DFT results

Compound, System, Functional, Remark, Result
amorphous ternary oxide containing indium and gallium in a mole ratio of 1 to 2, "O atom (bonded to 2 In and 1 Ga; 3.43 Å from the defect) at an O vacancy holding one H (charge -1; as H on metal; the missing O was bonded to 2 In and 2 Ga; nearest metals In at 1.8 Å, Ga at 2.0 Å, In at 2.1 Å, Ga at 2.5 Å and Ga at 3.7 Å)", HSE06 on r²SCAN geometries, "such values missed their lab check; a learned potential made the glass; metals trap two of the electrons, and in HSE06 such forms are almost never as stable as charge +1", ¹⁷O quadrupole coupling C_Q (eQV_zz/h) 6.40 MHz
amorphous ternary oxide containing indium and gallium in a mole ratio of 1 to 5, "O atom (bonded to 1 In and 2 Ga; 3.02 Å from the defect) at an O vacancy holding one H (charge +1; as H on metal; the missing O was bonded to 1 In and 2 Ga; nearest metals Ga at 1.6 Å, In at 2.3 Å, Ga at 2.7 Å, Ga at 2.9 Å and Ga at 3.2 Å)", DFT (r2SCAN), such values missed their lab check; a learned potential made the glass; includes a lasting rearrangement of the glass, ¹⁷O quadrupole coupling C_Q (eQV_zz/h) 5.04 MHz; asymmetry ηQ of the quadrupole coupling tensor 0.72